Calculated properties

We ran r2SCAN on HSE06 geometries on a substitutional iron impurity at the yttrium site (Fe_Y) in cubic yttrium oxide (charge +1, spin 2, on the Y site with 6 O at a mean 2.28 Å, about Ci symmetry, nucleus: Y with 6 O at 2.23 to 2.33 Å, 4.01 Å from the atom with the most spin, mean of 2 alike) (remark: hardly checked against measurements for such a metal; the isotropic part lacks core polarization) and found that its isotropic ⁸⁹Y hyperfine coupling a is -0.56 MHz and its axial ⁸⁹Y hyperfine coupling b (A∥ = a + 2b) is -0.15 MHz.

When the yttrium–zinc complex (Y_Al–Zn_Al) in wurtzite aluminum nitride (charge 0, spin 1/2, about Cs symmetry, nucleus: Y with 5 N at 2.14 to 2.82 Å, part of the defect, 2.17 Å from the atom with the most spin) is calculated with PBEsol on HSE06 geometries (remark: the isotropic part lacks core polarization), the isotropic ⁸⁹Y hyperfine coupling a is 2.67 MHz and the axial ⁸⁹Y hyperfine coupling b (A∥ = a + 2b) is -7.71 MHz.

We ran r2SCAN on HSE06 geometries on the strontium–yttrium complex (Sr_Hf–Y_Hf) in ferroelectric orthorhombic hafnium oxide (charge 0, spin 1/2, about C1 symmetry, nucleus: Y with 8 O at 2.10 to 2.53 Å, part of the defect, 4.34 Å from the atom with the most spin) (remark: a lower, rearranged state exists; the electron may be partly the host's own; the isotropic part lacks core polarization) and found that its isotropic ⁸⁹Y hyperfine coupling a is -0.23 MHz and its axial ⁸⁹Y hyperfine coupling b (A∥ = a + 2b) is -0.45 MHz.